Relaxed structures from a DFT study of interstitial Ag at the Frank partial of interstitial type in Si (Fd-3m)

They can include metastable forms and reference structures, such as a clean host or a free molecule. Learned potentials proposed many of the starting structures, and made any amorphous part.

The defect in the dipole's cell (AgSi624, net moment 1 μB), relaxed in r2SCAN:
625
Lattice="20.0514 -20.3168 -0.0005 20.2121 20.3168 -0.0013 0 0 15.3992" pbc="T T T"
Si 25.354 -12.408 0.021
Si 18.642 -9.764 0.019
Si 14.13 -9.132 0.004
Si 20.889 -9.025 0.039
Si 14.142 -6.747 0.043
Si 18.805 9.021 0.038
Si 25.579 9.231 0.016
Si 21.052 9.776 0.017
Si 14.341 12.389 0.022
Si 25.369 -10.068 0.059
Si 27.656 -9.548 0.104
Si 27.655 -7.172 0.122
Si 20.91 -6.677 0.079
Si 29.933 -6.639 0.149
Si 23.187 -6.006 0.098
Si 16.375 -5.888 0.067
Si 23.222 -3.637 0.136
Si 16.387 -3.511 0.118
Si 11.804 -2.801 0.121
Si 18.664 -2.737 0.128
Si 21.042 2.75 0.125
Si 27.915 3.281 0.082
Si 23.318 3.54 0.111
Si 16.458 3.603 0.139
Si 23.333 5.926 0.064
Si 16.502 5.978 0.099
Si 9.78 6.551 0.132
Si 18.78 6.67 0.078
Si 25.548 6.85 0.062
Si 12.046 7.128 0.119
Si 12.046 9.505 0.104
Si 14.328 10.046 0.059
Si 29.959 -4.268 0.21
Si 25.504 -2.955 0.163
Si 18.715 -0.366 0.191
Si 20.989 0.376 0.191
Si 14.171 2.892 0.167
Si 9.758 4.157 0.176
Si 25.474 -0.549 0.268
Si 14.179 0.474 0.28
Si 11.917 -0.291 0.426
Si 27.76 0.014 0.401
Si 8.294 -1.33 1.472
Si 31.346 1.341 1.453
Si 6.006 -1.13 1.595
Si 33.64 1.148 1.602
Si 35.841 -1.948 1.746
Si 33.733 -1.115 1.669
Si 5.945 1.13 1.652
Si 3.833 1.956 1.738
Si 37.793 1.981 1.733
Si 22.078 18.356 1.731
Si 19.729 -19.145 1.751
Si 17.553 -15.994 1.838
Si 6.386 -4.751 1.842
Si 8.506 -3.622 1.841
Si 31.176 3.658 1.82
Si 33.297 4.791 1.836
Si 22.127 16.015 1.835
Si 19.929 19.161 1.751
Si 24.114 -16.064 1.869
Si 19.749 -15.205 1.855
Si 26.441 -13.261 1.945
Si 13.078 -13.194 1.868
Si 19.749 -12.875 1.898
Si 15.262 -12.224 1.889
Si 21.984 -12.152 1.92
Si 15.272 -9.865 1.926
Si 10.813 -9.546 1.892
Si 17.5 -9.017 1.947
Si 10.862 -7.173 1.889
Si 33.335 -4.749 1.903
Si 35.626 -4.25 1.871
Si 6.359 4.733 1.899
Si 28.843 7.253 1.891
Si 22.2 9.04 1.947
Si 28.892 9.625 1.895
Si 24.42 9.92 1.935
Si 17.709 12.153 1.919
Si 24.431 12.272 1.892
Si 19.942 12.886 1.897
Si 13.258 13.242 1.949
Si 26.617 13.242 1.868
Si 19.935 15.218 1.854
Si 28.744 -10.459 2.033
Si 22.006 -9.818 1.961
Si 24.283 -9.198 1.986
Si 24.304 -6.837 2.021
Si 17.518 -6.655 1.988
Si 26.587 -6.229 2.047
Si 12.982 -6.015 1.972
Si 19.78 -5.887 2.007
Si 12.972 -3.583 2.036
Si 19.813 -3.523 2.048
Si 15.233 -2.731 2.05
Si 24.474 2.738 2.033
Si 19.891 3.53 2.047
Si 19.923 5.895 2.006
Si 26.722 6.083 1.972
Si 13.115 6.197 2.048
Si 22.183 6.675 1.988
Si 15.394 6.821 2.021
Si 8.695 7.482 2.042
Si 15.417 9.184 1.986
Si 17.69 9.817 1.961
Si 10.964 10.408 2.04
Si 31.014 -7.54 2.058
Si 26.619 -3.823 2.083
Si 28.905 -3.208 2.141
Si 22.101 -2.799 2.065
Si 22.129 -0.419 2.119
Si 17.576 0.422 2.124
Si 17.603 2.798 2.066
Si 10.795 3.153 2.136
Si 26.714 3.641 2.067
Si 13.075 3.794 2.083
Si 15.309 -0.338 2.177
Si 24.398 0.336 2.169
Si 10.877 0.719 2.427
Si 28.833 -0.775 2.45
Si 8.822 -0.062 3.334
Si 30.864 0.079 3.34
Si 5.027 -1.917 3.543
Si 34.627 1.942 3.548
Si 32.532 -1.591 3.587
Si 2.871 -1.153 3.647
Si 36.785 1.173 3.647
Si 7.145 1.598 3.573
Si 20.743 -18.342 3.68
Si 36.835 -1.141 3.669
Si 2.831 1.158 3.663
Si 18.921 18.357 3.682
Si 20.825 -16.001 3.775
Si 23.043 -15.267 3.797
Si 16.458 -15.225 3.767
Si 23.075 -12.954 3.841
Si 16.426 -12.902 3.809
Si 18.64 -12.099 3.827
Si 11.957 -10.216 3.816
Si 7.577 -7.681 3.799
Si 9.712 -6.522 3.803
Si 5.18 -4.204 3.757
Si 9.73 -4.136 3.789
Si 32.247 -3.881 3.819
Si 7.444 3.88 3.82
Si 29.967 4.179 3.778
Si 34.499 4.236 3.752
Si 29.991 6.573 3.798
Si 32.122 7.736 3.795
Si 27.744 10.275 3.819
Si 21.054 12.116 3.826
Si 23.261 12.937 3.811
Si 16.619 12.955 3.842
Si 16.644 15.27 3.799
Si 23.223 15.257 3.768
Si 18.857 16.014 3.775
Si 25.356 -12.402 3.87
Si 25.373 -10.06 3.908
Si 18.647 -9.759 3.868
Si 14.116 -9.154 3.853
Si 20.896 -9.015 3.889
Si 14.136 -6.762 3.892
Si 20.922 -6.664 3.928
Si 23.202 -5.981 3.948
Si 16.37 -5.895 3.917
Si 23.34 5.913 3.912
Si 16.503 5.976 3.949
Si 18.781 6.668 3.928
Si 25.567 6.81 3.896
Si 18.804 9.02 3.889
Si 25.586 9.203 3.854
Si 21.051 9.774 3.868
Si 14.328 10.046 3.91
Si 14.343 12.389 3.874
Si 27.659 -9.537 3.953
Si 27.657 -7.157 3.969
Si 29.924 -6.586 3.985
Si 29.94 -4.191 4.035
Si 23.244 -3.605 3.987
Si 16.385 -3.516 3.967
Si 25.531 -2.901 4.015
Si 11.802 -2.804 3.97
Si 18.663 -2.74 3.977
Si 18.716 -0.368 4.04
Si 20.992 0.373 4.038
Si 21.047 2.747 3.973
Si 27.909 2.822 3.968
Si 14.172 2.89 4.017
Si 23.328 3.528 3.961
Si 16.459 3.601 3.989
Si 9.758 4.157 4.026
Si 9.78 6.55 3.982
Si 12.047 7.124 3.972
Si 12.048 9.5 3.958
Si 25.522 -0.477 4.125
Si 14.178 0.472 4.129
Si 11.916 -0.293 4.276
Si 27.78 0.292 4.27
Si 8.293 -1.33 5.321
Si 31.374 1.356 5.334
Si 6.006 -1.129 5.445
Si 33.725 -1.112 5.519
Si 5.943 1.131 5.503
Si 33.661 1.151 5.459
Si 19.728 -19.143 5.601
Si 35.835 -1.945 5.594
Si 3.83 1.956 5.59
Si 37.791 1.982 5.585
Si 22.077 18.36 5.582
Si 19.929 19.163 5.603
Si 24.114 -16.063 5.719
Si 17.552 -15.992 5.686
Si 19.749 -15.204 5.704
Si 13.076 -13.197 5.717
Si 19.751 -12.873 5.747
Si 15.26 -12.224 5.737
Si 10.81 -9.558 5.74
Si 10.86 -7.181 5.736
Si 6.385 -4.751 5.691
Si 33.331 -4.738 5.747
Si 35.624 -4.248 5.719
Si 8.505 -3.622 5.69
Si 31.183 3.659 5.684
Si 6.36 4.735 5.748
Si 33.3 4.792 5.688
Si 28.842 7.226 5.734
Si 28.892 9.606 5.738
Si 24.433 12.263 5.736
Si 19.94 12.887 5.747
Si 26.615 13.242 5.715
Si 19.934 15.219 5.704
Si 22.124 16.021 5.684
Si 26.442 -13.259 5.794
Si 21.986 -12.149 5.768
Si 15.271 -9.866 5.775
Si 22.009 -9.814 5.81
Si 24.286 -9.192 5.834
Si 17.5 -9.017 5.796
Si 17.519 -6.655 5.837
Si 12.98 -6.021 5.82
Si 26.727 6.053 5.816
Si 22.188 6.668 5.836
Si 22.203 9.033 5.795
Si 15.417 9.183 5.836
Si 17.69 9.817 5.81
Si 24.425 9.906 5.773
Si 17.709 12.153 5.769
Si 13.255 13.251 5.795
Si 28.744 -10.455 5.88
Si 31.008 -7.518 5.89
Si 24.308 -6.829 5.869
Si 26.59 -6.216 5.895
Si 19.782 -5.885 5.856
Si 26.625 -3.807 5.93
Si 12.97 -3.587 5.884
Si 19.815 -3.522 5.898
Si 22.103 -2.795 5.915
Si 15.231 -2.733 5.899
Si 24.477 2.742 5.897
Si 17.606 2.796 5.916
Si 19.896 3.527 5.897
Si 26.733 3.607 5.883
Si 13.075 3.791 5.932
Si 19.926 5.892 5.855
Si 13.115 6.194 5.897
Si 15.394 6.82 5.871
Si 8.696 7.484 5.891
Si 10.961 10.422 5.88
Si 28.902 -3.164 5.986
Si 22.129 -0.417 5.971
Si 15.309 -0.34 6.026
Si 24.394 0.344 6.022
Si 17.576 0.42 5.972
Si 10.794 3.152 5.985
Si 28.811 -0.717 6.281
Si 10.878 0.718 6.276
Si 8.822 -0.062 7.183
Si 30.851 0.086 7.201
Si 5.027 -1.915 7.392
Si 32.522 -1.585 7.438
Si 7.146 1.598 7.421
Si 34.632 1.945 7.411
Si 20.738 -18.342 7.534
Si 2.871 -1.152 7.498
Si 36.829 -1.141 7.519
Si 2.828 1.159 7.515
Si 36.787 1.173 7.502
Si 18.917 18.357 7.532
Si 20.824 -16.001 7.624
Si 23.043 -15.267 7.646
Si 16.46 -15.223 7.616
Si 9.712 -6.524 7.65
Si 5.179 -4.202 7.605
Si 9.73 -4.136 7.637
Si 29.963 4.182 7.633
Si 34.503 4.238 7.604
Si 32.121 7.737 7.644
Si 27.79 12.633 7.641
Si 16.643 15.271 7.647
Si 23.222 15.258 7.613
Si 18.857 16.014 7.624
Si 23.075 -12.955 7.69
Si 16.427 -12.901 7.657
Si 25.356 -12.402 7.718
Si 18.641 -12.099 7.675
Si 11.956 -10.216 7.666
Si 18.647 -9.759 7.717
Si 14.116 -9.154 7.702
Si 20.896 -9.015 7.737
Si 14.135 -6.762 7.741
Si 32.248 -3.878 7.669
Si 7.444 3.88 7.669
Si 29.989 6.575 7.651
Si 25.569 6.804 7.733
Si 18.804 9.02 7.737
Si 25.586 9.199 7.697
Si 21.05 9.774 7.714
Si 27.745 10.27 7.66
Si 21.053 12.116 7.674
Si 14.341 12.392 7.719
Si 23.26 12.94 7.651
Si 16.618 12.956 7.691
Si 25.372 -10.061 7.756
Si 27.658 -9.538 7.8
Si 27.656 -7.158 7.814
Si 20.921 -6.665 7.777
Si 29.922 -6.586 7.824
Si 23.201 -5.982 7.797
Si 16.37 -5.896 7.765
Si 23.243 -3.607 7.837
Si 16.384 -3.517 7.816
Si 11.803 -2.804 7.819
Si 18.662 -2.741 7.826
Si 21.048 2.746 7.828
Si 27.901 2.825 7.823
Si 23.329 3.525 7.82
Si 16.459 3.601 7.837
Si 23.34 5.911 7.766
Si 16.502 5.976 7.798
Si 9.78 6.551 7.83
Si 18.78 6.668 7.775
Si 12.047 7.126 7.816
Si 12.046 9.503 7.798
Si 14.327 10.048 7.757
Si 29.941 -4.193 7.864
Si 25.53 -2.903 7.864
Si 18.714 -0.369 7.89
Si 20.989 0.372 7.889
Si 14.172 2.89 7.866
Si 9.758 4.157 7.875
Si 25.516 -0.48 7.977
Si 14.179 0.472 7.979
Si 11.916 -0.293 8.125
Si 27.768 0.293 8.134
Si 8.295 -1.329 9.169
Si 31.363 1.367 9.197
Si 6.007 -1.13 9.295
Si 33.65 1.152 9.314
Si 35.827 -1.944 9.444
Si 33.716 -1.112 9.372
Si 5.945 1.13 9.352
Si 3.833 1.956 9.438
Si 37.784 1.981 9.443
Si 22.078 18.356 9.432
Si 19.723 -19.145 9.456
Si 17.553 -15.993 9.535
Si 6.386 -4.75 9.537
Si 8.506 -3.622 9.538
Si 31.187 3.679 9.537
Si 33.306 4.801 9.538
Si 22.127 16.016 9.535
Si 19.929 19.161 9.452
Si 24.113 -16.063 9.568
Si 19.749 -15.206 9.553
Si 26.441 -13.26 9.642
Si 13.081 -13.188 9.565
Si 19.749 -12.875 9.596
Si 15.264 -12.221 9.585
Si 21.984 -12.152 9.617
Si 15.272 -9.863 9.624
Si 10.813 -9.548 9.589
Si 17.5 -9.017 9.644
Si 10.861 -7.174 9.584
Si 33.333 -4.741 9.594
Si 35.624 -4.248 9.568
Si 6.359 4.734 9.597
Si 28.842 7.246 9.582
Si 22.2 9.039 9.641
Si 28.892 9.621 9.584
Si 24.418 9.923 9.607
Si 17.709 12.153 9.618
Si 24.43 12.274 9.576
Si 19.941 12.887 9.596
Si 13.256 13.248 9.643
Si 26.616 13.243 9.56
Si 19.934 15.218 9.553
Si 28.742 -10.458 9.727
Si 22.006 -9.818 9.659
Si 24.283 -9.199 9.682
Si 31.01 -7.532 9.725
Si 24.304 -6.838 9.718
Si 17.518 -6.655 9.686
Si 26.587 -6.229 9.741
Si 12.982 -6.016 9.669
Si 19.779 -5.889 9.705
Si 12.972 -3.584 9.734
Si 19.81 -3.525 9.746
Si 15.232 -2.732 9.749
Si 19.89 3.53 9.745
Si 26.72 3.638 9.718
Si 19.922 5.894 9.703
Si 26.723 6.078 9.665
Si 13.114 6.197 9.745
Si 22.182 6.675 9.681
Si 15.394 6.821 9.719
Si 8.695 7.483 9.74
Si 15.416 9.183 9.683
Si 17.69 9.817 9.659
Si 10.962 10.413 9.723
Si 26.623 -3.824 9.774
Si 28.913 -3.203 9.82
Si 22.097 -2.803 9.765
Si 22.122 -0.423 9.823
Si 17.576 0.422 9.822
Si 24.478 2.734 9.761
Si 17.602 2.797 9.765
Si 10.794 3.152 9.835
Si 13.075 3.794 9.781
Si 15.309 -0.339 9.876
Si 24.388 0.329 9.876
Si 28.832 -0.771 10.105
Si 10.878 0.718 10.125
Si 8.823 -0.063 11.033
Si 30.837 0.082 11.055
Si 5.029 -1.919 11.242
Si 32.507 -1.591 11.287
Si 2.873 -1.155 11.347
Si 7.147 1.598 11.271
Si 34.608 1.943 11.272
Si 20.745 -18.344 11.381
Si 36.829 -1.142 11.367
Si 2.833 1.157 11.363
Si 36.77 1.172 11.359
Si 18.917 18.357 11.381
Si 20.823 -16.003 11.474
Si 23.041 -15.269 11.496
Si 16.461 -15.226 11.466
Si 23.072 -12.957 11.54
Si 16.425 -12.904 11.507
Si 18.637 -12.104 11.525
Si 11.971 -10.182 11.516
Si 7.579 -7.672 11.49
Si 9.714 -6.517 11.499
Si 5.182 -4.207 11.455
Si 9.732 -4.132 11.486
Si 32.254 -3.888 11.518
Si 7.444 3.88 11.519
Si 34.504 4.239 11.454
Si 30.013 4.312 11.482
Si 30.025 6.668 11.502
Si 32.149 7.785 11.494
Si 25.576 9.239 11.531
Si 27.745 10.286 11.506
Si 21.055 12.117 11.524
Si 23.265 12.932 11.505
Si 16.618 12.957 11.541
Si 16.642 15.272 11.497
Si 23.225 15.252 11.465
Si 18.856 16.014 11.474
Si 25.353 -12.407 11.568
Si 25.368 -10.067 11.605
Si 18.641 -9.766 11.566
Si 27.655 -9.547 11.65
Si 14.127 -9.135 11.552
Si 20.887 -9.028 11.587
Si 14.142 -6.75 11.592
Si 20.906 -6.682 11.627
Si 23.182 -6.015 11.648
Si 16.375 -5.889 11.615
Si 23.332 5.925 11.611
Si 16.502 5.977 11.648
Si 18.78 6.669 11.626
Si 25.542 6.861 11.554
Si 18.805 9.021 11.587
Si 12.045 9.506 11.649
Si 21.051 9.776 11.565
Si 14.328 10.045 11.606
Si 14.342 12.388 11.567
Si 27.652 -7.17 11.662
Si 29.927 -6.627 11.662
Si 29.955 -4.252 11.689
Si 23.211 -3.65 11.687
Si 16.387 -3.512 11.667
Si 25.491 -2.979 11.712
Si 11.804 -2.801 11.669
Si 18.664 -2.738 11.676
Si 18.714 -0.366 11.741
Si 20.988 0.376 11.739
Si 21.041 2.749 11.675
Si 14.171 2.892 11.716
Si 27.938 3.133 11.689
Si 23.315 3.539 11.663
Si 16.458 3.602 11.688
Si 9.758 4.157 11.725
Si 9.78 6.551 11.68
Si 12.046 7.128 11.667
Si 25.434 -0.582 11.835
Si 14.179 0.474 11.829
Si 11.917 -0.291 11.975
Si 27.715 -0.136 12.027
Si 8.295 -1.331 13.02
Si 6.007 -1.131 13.145
Si 31.298 1.358 13.052
Si 33.712 -1.114 13.214
Si 5.946 1.129 13.202
Si 33.609 1.151 13.173
Si 19.73 -19.146 13.301
Si 35.827 -1.941 13.291
Si 3.834 1.955 13.288
Si 37.793 1.979 13.286
Si 22.079 18.354 13.281
Si 19.931 19.16 13.3
Si 24.113 -16.064 13.418
Si 17.551 -15.996 13.387
Si 19.747 -15.208 13.404
Si 13.088 -13.176 13.415
Si 19.745 -12.879 13.447
Si 15.269 -12.216 13.437
Si 10.818 -9.531 13.439
Si 10.863 -7.163 13.435
Si 6.388 -4.753 13.39
Si 33.334 -4.752 13.445
Si 35.623 -4.246 13.419
Si 8.507 -3.623 13.39
Si 31.195 3.696 13.382
Si 6.359 4.734 13.447
Si 33.315 4.811 13.388
Si 28.852 7.297 13.432
Si 28.894 9.655 13.436
Si 24.434 12.265 13.435
Si 19.942 12.886 13.446
Si 26.62 13.239 13.414
Si 19.935 15.218 13.403
Si 22.128 16.014 13.384
Si 26.44 -13.26 13.493
Si 21.98 -12.158 13.468
Si 15.275 -9.858 13.474
Si 21.999 -9.827 13.51
Si 24.276 -9.214 13.534
Si 17.503 -9.014 13.495
Si 17.519 -6.652 13.537
Si 12.985 -6.009 13.52
Si 26.684 6.235 13.501
Si 22.183 6.678 13.534
Si 22.202 9.041 13.494
Si 15.416 9.184 13.534
Si 17.69 9.817 13.509
Si 24.426 9.91 13.472
Si 17.709 12.153 13.468
Si 13.257 13.24 13.492
Si 28.742 -10.458 13.58
Si 31.01 -7.53 13.588
Si 24.291 -6.858 13.57
Si 26.573 -6.26 13.596
Si 19.78 -5.887 13.556
Si 26.604 -3.867 13.63
Si 12.973 -3.58 13.584
Si 19.812 -3.521 13.598
Si 22.099 -2.8 13.615
Si 15.234 -2.729 13.599
Si 17.602 2.799 13.616
Si 24.479 2.772 13.592
Si 19.89 3.531 13.596
Si 13.075 3.794 13.632
Si 26.646 3.867 13.557
Si 19.923 5.895 13.555
Si 13.114 6.198 13.596
Si 15.394 6.821 13.57
Si 8.695 7.482 13.59
Si 10.961 10.415 13.579
Si 28.927 -3.403 13.682
Si 22.125 -0.414 13.673
Si 15.309 -0.336 13.726
Si 24.393 0.348 13.727
Si 17.576 0.423 13.673
Ag 28.294 1.587 13.731
Si 10.794 3.153 13.685
Si 28.843 -1.057 14.031
Si 10.878 0.719 13.976
Si 8.823 -0.063 14.883
Si 30.833 -0.004 14.889
Si 5.029 -1.919 15.092
Si 32.545 -1.62 15.143
Si 7.147 1.597 15.121
Si 34.624 1.943 15.102
Si 20.745 -18.344 15.23
Si 2.873 -1.155 15.196
Si 36.83 -1.143 15.215
Si 2.833 1.156 15.212
Si 36.782 1.171 15.197
Si 18.918 18.356 15.229
Si 20.823 -16.003 15.325
Si 23.041 -15.269 15.346
Si 16.461 -15.225 15.318
Si 7.58 -7.675 15.349
Si 5.182 -4.206 15.305
Si 9.732 -4.133 15.339
Si 34.504 4.237 15.305
Si 30.029 4.356 15.324
Si 32.158 7.798 15.344
Si 16.643 15.271 15.347
Si 23.225 15.253 15.315
Si 18.857 16.013 15.324
Si 23.073 -12.958 15.391
Si 16.425 -12.903 15.359
Si 18.638 -12.103 15.376
Si 11.974 -10.173 15.366
Si 9.714 -6.518 15.353
Si 32.254 -3.908 15.371
Si 7.444 3.88 15.369
Si 30.033 6.7 15.35
Si 27.746 10.283 15.37
Si 21.055 12.117 15.375
Si 23.265 12.933 15.357
Si 16.618 12.956 15.39
